Calculated properties

- triclinic ordered ZrGe0.125Si0.875 (space group P-1): DFT-r2SCAN density 5.82 g/cm³, energy above competing phases 3 meV/atom, cohesive energy 6.09 eV/atom, states at Fermi level 0.22 per eV per atom
- L10 FePd (space group P4/mmm): DFT-r2SCAN density 9.83 g/cm³, energy above competing phases 4 meV/atom, cohesive energy 4.49 eV/atom, states at Fermi level 0.61 per eV per atom
- tetragonal ZrFe2Si2 (space group I4/mmm): DFT-r2SCAN density 6.04 g/cm³, energy above competing phases -13 meV/atom, cohesive energy 5.43 eV/atom, states at Fermi level 0.26 per eV per atom
- tetragonal Ni14ZnSi (space group I4/mmm): DFT-r2SCAN density 8.94 g/cm³, energy above competing phases 25 meV/atom, cohesive energy 4.57 eV/atom, states at Fermi level 1.05 per eV per atom
- Os2NbGa (space group Fm-3m): DFT-r2SCAN density 15.10 g/cm³, energy above competing phases -46 meV/atom, cohesive energy 6.64 eV/atom, states at Fermi level 0.07 per eV per atom
- ScCo2B2 (space group I4/mmm): DFT-r2SCAN density 6.07 g/cm³, energy above competing phases -11 meV/atom, cohesive energy 5.71 eV/atom, states at Fermi level 0.36 per eV per atom
- cubic SmTh3N4 (space group Pm-3m): DFT-r2SCAN density 11.01 g/cm³, energy above competing phases 4 meV/atom, states at Fermi level 0.34 per eV per atom
- orthorhombic MgRu5Ga6 (space group Immm): DFT-r2SCAN density 9.45 g/cm³, energy above competing phases -1 meV/atom, cohesive energy 4.54 eV/atom, states at Fermi level 0.21 per eV per atom
- triclinic Gd8Al7MoO24 (space group P-1): DFT-r2SCAN density 7.49 g/cm³, energy above competing phases 34 meV/atom, cohesive energy 6.74 eV/atom
- Y3Rh2Au3 (space group P-62m): DFT-r2SCAN density 10.68 g/cm³, energy above competing phases -2 meV/atom, cohesive energy 5.07 eV/atom, states at Fermi level 0.45 per eV per atom
- cubic Sr3InO (space group Pm-3m): DFT-r2SCAN density 4.64 g/cm³, energy above competing phases -11 meV/atom, cohesive energy 3.59 eV/atom, states at Fermi level 0.53 per eV per atom
- tetragonal Pt9Zn2Sb (space group P4/mmm): DFT (LDA) density 18.76 g/cm³, energy above competing phases 1 meV/atom, states at Fermi level 0.57 per eV per atom